DFT results

1. amorphous oxide with a metal composition of In:Ga:Zn = 5:1:6, O atom (bonded to 1 In, 1 Ga and 1 Zn; to 1 In, 1 Ga and 2 Zn without the defect; 2.72 Å from the defect) at an O vacancy holding two H (charge 0; as two H on metals; the missing O was bonded to 4 Zn; nearest metals Zn at 1.9 Å, Zn at 1.9 Å, Zn at 1.9 Å, Zn at 2.2 Å and Ga at 3.5 Å): LAK on r2SCAN geometries (remark: such values missed their lab check; a learned potential made the glass) ¹⁷O quadrupolar coupling constant C_Q 4.48 MHz
2. single tungsten adatom at an A-type step, with its square microfacet, on Hf(0001): DFT (PBEsol) (remark: the same calculation in r2SCAN+rVV10 missed its lab check on metal adatoms; one such structure, met by chance) adsorption energy of the atom from vacuum, after it has incorporated into or reconstructed the surface -7.644 eV